Simulation summary

c-Si, S–O complex (S_Si–O_i), most stable configuration of each charge state by r²SCAN -> ε(1+/0) − E_v 0.63 eV, ∂(ε(+1/0) − E_VBM)/∂P -53 meV/GPa, d[E_C − ε(+1/0)]/dP 35 meV/GPa
ordered Mg0.25Zn0.75Se in #215, I replacing Se (I_Se), atomically ordered alloy by r2SCAN with HSE06 band edges + a hydrogenic model with r2SCAN's band mass (remark: the host's gap may be too narrow; this method missed its lab check) -> ε(1+/0) − E_v 2.61 eV, E_c − ε(1+/0) 0.03 eV
monoclinic HfO2 in P21/c, Al on Hf's site next to Nb on Hf's site, in its lowest form at each charge by DD-r2SCAN (remark: its two charges lie on unlike sites or axes; not checked against measurements) -> ε(0/1-) − E_v 4.51 eV, ∂(ε(0/-1) − E_VBM)/∂P 22 meV/GPa, d[E_C − ε(0/-1)]/dP -14 meV/GPa
4H-SiC in #186, Ti–H complex (Ti_Si–H_i), at a cubic (k) Si lattice site, total spin moment 0 μB in the +1 charge state and 1 μB in the 0 charge state by HSE06 (remark: one charge is never the lowest (negative U)) -> ε(1+/0) − E_v 2.10 eV, E_c − ε(1+/0) 1.04 eV
β-Ga2O3, Zr–vacancy complex (Zr_Ga–V_Ga), Ga site of CN 4 (mean Ga–O 1.84 Å) plus Ga site of CN 6 (mean Ga–O 2.00 Å), net spin 1 μB at charge -1, 0 μB at charge -2, metastable at charges -1 and -2 by HISS (remark: one charge is never the lowest (negative U); this method missed its lab check) -> ε(1-/2-) − E_v 2.78 eV, E_c − ε(1-/2-) 2.61 eV
low quartz (SiO2), Ge–Mg complex (Ge_Si–Mg_Si), most stable configuration of each charge state by r²SCAN (remark: not checked against measurements) -> ε(1-/2-) − E_v 2.38 eV, ∂(ε(-1/-2) − E_VBM)/∂P 0 meV/GPa, d[E_C − ε(-1/-2)]/dP 93 meV/GPa
HfZrO4 in Cmmm, Cd on Hf's site by HSE06 (remark: the host's gap may be too narrow) -> ε(2+/1+) − E_v 0.57 eV, E_c − ε(2+/1+) 4.79 eV, ε(1+/2-) − E_v 0.75 eV, E_c − ε(1+/2-) 4.61 eV